| Crystal | Symmetry | Theory | Remark | E$_{form}$ [eV/atom] |
|---|---|---|---|---|
| Sn2SiPTe2 | #115 | r2SCAN+rVV10 | - | 0.2 |
| AgCo$_3$TaTi | R3m, no. 160 | HSE06 | doubtful: it includes the strain energy of another functional's geometry | 0.1 |